1. cubic GeTe(110)/tetragonal InGaAs₂(100) [zincblende (110)] interface: r²SCAN+rVV10 interface separation energy 0.773 J m-2, shortest nearest-neighbour distance across the interface 2.71 Å, interfacial dipole -0.0226 eV
2. cubic RuSi(110)/cubic ZnSe(110) interface: r²SCAN+rVV10 interface separation energy 1.27 J m-2, shortest nearest-neighbour distance across the interface 2.27 Å, interfacial dipole 0.130 eV
3. I4/mmm In(101) on R-3m Bi(0001): r²SCAN+rVV10 interface separation energy 0.599 J m-2, shortest nearest-neighbour distance across the interface 3.15 Å, ΔΦ (In relative to Bi) -0.137 eV
4. cubic InP(110)/cubic SrF₂(110) interface: r²SCAN+rVV10 interface separation energy 0.720 J m-2, shortest nearest-neighbour distance across the interface 2.27 Å, interfacial dipole 2.01 eV
5. tetragonal TiAl₃(001)/cubic TiN(100) interface: r²SCAN+rVV10 interface separation energy 2.09 J m-2, shortest nearest-neighbour distance across the interface 2.07 Å, ΔΦ (TiAl₃ relative to TiN) 1.58 eV
6. tetragonal AgAlSe₂(110)/rhombohedral RbTbSe₂(101̄1) interface: r²SCAN+rVV10 interface separation energy 0.502 J m-2, shortest nearest-neighbour distance across the interface 2.38 Å, interfacial dipole 1.97 eV
7. trigonal HfS₂(0001)/rhombohedral InSe(0001) interface, coincidence cell 2: r²SCAN+rVV10 interface separation energy 0.232 J m-2, shortest nearest-neighbour distance across the interface 3.43 Å, interfacial dipole 0.0677 eV
8. tetragonal Ba₂ZnN₂(101)/tetragonal Pr₂O₂Te(101) interface: r²SCAN+rVV10 interface separation energy 1.82 J m-2, shortest nearest-neighbour distance across the interface 2.46 Å, interfacial dipole -1.07 eV
9. TiSi₂(001) [Cmcm]/orthorhombic P(010) interface: r²SCAN+rVV10 (remark: this method failed a lab check: work of separation) interface separation energy 0.689 J m-2
10. R-3m TlSbTe2(10-14) on Fd-3m Ge(100): r²SCAN+rVV10 interface separation energy 1.04 J m-2, shortest nearest-neighbour distance across the interface 2.65 Å, interfacial dipole -0.231 eV
11. cubic LaPd₃(110)/orthorhombic LaYO₃(100) interface: r²SCAN+rVV10 (remark: this method failed a lab check: work of separation) interface separation energy 1.97 J m-2
12. ferroelectric orthorhombic HfO₂(110)/cubic Ge(110) interface: r²SCAN+rVV10 interface separation energy 1.25 J m-2, shortest nearest-neighbour distance across the interface 1.82 Å, interfacial dipole -0.901 eV
13. cubic SrTe(100)/orthorhombic MoO₃(100) interface: r²SCAN+rVV10 interface separation energy 0.446 J m-2, shortest nearest-neighbour distance across the interface 2.51 Å, interfacial dipole -1.85 eV
14. P63/mmc MnTe(10-12) on R-3c Al2O3(0001), fit 2: r²SCAN+rVV10 interface separation energy 0.934 J m-2, shortest nearest-neighbour distance across the interface 2.11 Å, interfacial dipole 0.461 eV
15. orthorhombic La₂TiO₅(100)/cubic Si(110) interface, coincidence cell 4: r²SCAN+rVV10 interface separation energy 2.21 J m-2, shortest nearest-neighbour distance across the interface 1.69 Å, interfacial dipole -2.86 eV
16. monoclinic As₂Se₃(010)/cubic PbSe(110) interface: r²SCAN+rVV10 interface separation energy 0.383 J m-2, shortest nearest-neighbour distance across the interface 3.41 Å, interfacial dipole -0.178 eV
17. cubic NiAl(110)/cubic V₃Ge(110) interface, coincidence cell 3: r²SCAN+rVV10 interface separation energy 3.98 J m-2, shortest nearest-neighbour distance across the interface 2.27 Å, ΔΦ (NiAl relative to V₃Ge) 1.08 eV
18. Pnma Sb2Se3(100) on I-4 Hg2GeSe4(001): r²SCAN+rVV10 interface separation energy 0.274 J m-2, shortest nearest-neighbour distance across the interface 2.94 Å, interfacial dipole -0.361 eV
19. tetragonal Ti₂N(210)/tetragonal SrS₂(112) interface: r²SCAN+rVV10 (remark: this method failed a lab check: work of separation) interface separation energy 3.45 J m-2
20. hexagonal Cr₂AlC(101̄0)/rhombohedral BaTiO₃(112̄0) interface: r²SCAN+rVV10 (remark: this method failed a lab check: work of separation) interface separation energy 1.08 J m-2
21. monoclinic As₂Te₃(001)/rhombohedral RbLaO₂(101̄4) interface: r²SCAN+rVV10 interface separation energy 0.512 J m-2, shortest nearest-neighbour distance across the interface 1.78 Å, interfacial dipole 1.77 eV
22. hexagonal Zr(0001)/tetragonal FePt(001) interface, coincidence cell 2: r²SCAN+rVV10 interface separation energy 5.33 J m-2, shortest nearest-neighbour distance across the interface 2.68 Å, ΔΦ (Zr relative to FePt) -0.788 eV
23. orthorhombic MgB₇(001)/cubic ZrO₂(111) interface: r²SCAN+rVV10 interface separation energy 1.95 J m-2, shortest nearest-neighbour distance across the interface 1.43 Å, interfacial dipole -0.102 eV
24. hexagonal Mg(101̄0)/hexagonal Ba₄Ta₂O₉(101̄0) interface, coincidence cell 4: r²SCAN+rVV10 (remark: this method failed a lab check: work of separation) interface separation energy 0.568 J m-2